Calculations on LuCo4B4 in P42212 with r²SCAN yield an atomic volume of 9.9 Å3/atom. Calculations on pyrite-type ZnSe2 in No. 205 with HSE yield a calculated direct band gap of 2.00 eV. Calculations on YScS3 in Pnma with r2SCAN+rVV10 yield a calculated energy gap of 2.09 eV. Calculations on Rb2BaCdBi2 in No. 26 with r2SCAN+rVV10 yield a density ρ of 5.98 g/cm³, an E_compound − E_competing phases of -18 meV/atom and a cohesive energy (E_coh) of 2.41 eV atom⁻¹.